HSE06+D3 run on BiSe2 (C2/m), sheet, 3 layers finished: electron affinity (EA) = 3.8 eV
LDA run on Rh1 Sb1 Zn1 (No. 216), (110) surface plane, 8.6 Å film finished: WF = 4.8 eV
vdW-DF-cx run on ordered CaSe0.25Te0.75 (No. 65), S_Se center, 1 in 4 finished: calculated largest eigenvalue gap in the neighborhood of the Fermi level = 1.694 eV, calculated energy gap between occupied and unoccupied states = 1.694 eV
HSE06 run on Cd1 In2 Se1 Te3 (No. 1), In_Se⁰ center, 35-atom cell finished: calculated largest eigenvalue gap in the neighborhood of the Fermi level = 0.708 eV, calculated energy gap between occupied and unoccupied states = 0.000 eV